First-principles data

* AlLiCs2Cl6 [Fm-3m]: PET-OMAD-S (machine-learned potential) polycrystalline longitudinal sound velocity 3.410 km s⁻¹, isotropic aggregate VS 1.883 km s⁻¹, θD^el 214.2 K
* CdRh3Ca2 [R-3m], fixed Ca2Rh3Zn cell: DFT-PBEsol (remark: without LO-TO splitting) highest phonon wavenumber at q = 0 (without LO–TO splitting) 317 cm^-1
* VInO2 [R-3m]: vdW-DF-C09 volume 13.1 Å³ per atom
* ordered Sc0.25In0.25Al0.5N [P-4m2], under 5 GPa: SevenNet-0 (machine-learned potential) (remark: without LO-TO splitting) highest phonon wavenumber at q = 0 (without LO–TO splitting) 724 cm^-1
* MgIn2HfO6 [R3], -3% uniaxial strain along [11-20]: DFT-r2SCAN volume 12.0 Å³ per atom
* InCoSi [P21/m], +3% isotropic strain within the (010) plane: DFT-r2SCAN unit-cell parameter a 4.765 Å, unit-cell parameter b 3.839 Å, lattice parameter c 5.447 Å, ρ_calc 7.057 g/cm3, average nearest-neighbor distance 2.419 Å, shortest Si nearest-neighbour distance 2.273 Å
* AuCaAs [P-6m2]: DFT-PBEsol incompressibility 68 GPa
* PtNO2F6 [Cmmm], under 1.5 GPa: SCAN+rVV10 maximum site-projected spin moment 0.522 Bohr magnetons
* Na2GeBr2Cl2 [Cmmm], [010] axis strained uniaxially by +3%: rev-vdW-DF2 volume 27.2 Å³ per atom
* Cs2RbInF4 [P2/m]: PBEsol+D3(BJ) electron effective mass 0.59 m₀
* LiLaS2 [R-3m]: DFT-HSE06 calculated band gap 3.01 eV
* LaInF6 [R-3]: SevenNet-l3i5 (machine-learned potential) incompressibility 34 GPa
* RhV6Si [Pm-3]: DFT (LDA) volume 12.6 Å³ per atom
* pyrochlore Hf2La2O7: SCAN+rVV10 volume 13.9 Å³ per atom
* Sn4PbGeS2Te4 [Cm]: DFT-PBEsol unit-cell parameter a 22.03 Å, unit-cell parameter b 4.292 Å, lattice parameter c 7.636 Å, ρ_calc 6.503 g/cm3, average nearest-neighbor distance 2.855 Å, conventional-cell β 109.9 degrees
* SrPtSi3 [Fmm2]: HSEsol electronic density of states near the Fermi level (within about 0.4 eV) 0.247 states/eV per atom